Formula, Method, Remark, Work of separation [J/m²]
(44-83) twin boundary of TaN in its WC-type structure, r²SCAN, not checked against measurements; a lower structure may exist; may not be converged; the cut leaves faces that lie above the crystal's plain ones, 4.28